crystal; system; functional; remark; d_Al-F [Å]; d_Al-H [Å]; shortest Al–O bond length [Å]; longest Al–O bond length [Å]
amorphous Al2O3 with 7.2 F atoms/nm²; "surface Al atom (bonded to F, H and 4 O; 1.8 Å below the adsorbate-free surface's top heavy atom) beside intact adsorbed SiHMe3, surface coverage 0.90 nm⁻²"; r2SCAN+rVV10; "one small patch, and a learned potential made the glass; the surface is metastable, as it has a lower form"; 1.82; 1.82; 1.83; 2.01